{"formula": "Co3NiSi4", "sg": "P4/mmm", "case": "Zn substituting for Co (site 3 of 3), 1 in 12", "xc": "GGA-PBEsol", "lattice constant a [Å]": 3.946, "lattice constant c [Å]": 5.559, "mean distance from the doped site to its 8 nearest neighbours [Å]": 2.515, "change in volume per atom [%]": 1.762}
{"formula": "Zr5Ge3N", "sg": "P6_3/mcm", "xc": "r²SCAN", "lattice constant a [Å]": 7.995, "lattice constant c [Å]": 5.661}